First-principles data

reaction Ru(chd)(CO)2* → Ru(chd)(CO)* + CO* on Ru(0001), chd: 1,3-cyclohexadiene by rev-vdW-DF2 -> d(Ru–C) at the transition state for the bond being cleaved 2.22 Å, ν‡ (magnitude of the imaginary frequency, fixed slab) 38 1/cm, net Bader charge of the adsorbate at the transition state -0.42 e, zero-point energy contribution to the forward activation barrier -0.03 eV